First-principles data

Ga vacancy near the Al₂SiO₅/GaN(0001) interface, d = 3.5 Å from interface 1 into GaN, (0001) Ga-face of GaN abutting Al₂SiO₅, NN: 4 N by HSE06 (remark: one site in one model; the defect moves or rebonds away from this site; includes a wider rearrangement of the stack; not converged with the cell's size; this method missed its lab check) => transition level above valence band of amorphous Al2SiO5 (+2/-2) 2.79 eV, transition level below conduction band of amorphous Al2SiO5 (+2/-2) 2.93 eV